Calculations on a (32-51)-oriented surface of Ge28Sb3 (R3m, #160) with r²SCAN+rVV10 yield a surface energy of 1.13 J/m2.

With DFT (PBEsol), we obtain for a (0001)-oriented surface of CuSb (P63/mmc, #194) a surface energy of 0.66 J/m2.

With DFT (r2SCAN), we obtain for a (1 1 2)-oriented surface of Y2MoN4 (Pnma, #62) a surface energy of 1.50 J/m2.

Calculations on the (101) surface of VAl14 (P42/mnm) with DFT (r2SCAN) yield a surface energy of 0.96 J/m2.

Calculations on a (1 0 0)-oriented surface of Cs3LaF6 (Ia-3, #206) with r²SCAN+rVV10 yield a surface energy of 0.30 J/m2.

With DFT (r2SCAN), we obtain for a (1 3 -2)-oriented surface of K3Na2Ag3Sn4O12 (C2/m, #12) a surface energy of 0.66 J/m2.

Calculations on a (1 0 0)-oriented surface of NaMgSbO4 (Pbcn, #60) with DFT (r2SCAN) yield a surface energy of 0.97 J/m2.

Calculations on a (0001)-oriented surface of Cu5Sb4Te5 (R3m, #160) with DFT (r2SCAN) yield a surface energy of 0.24 J/m2.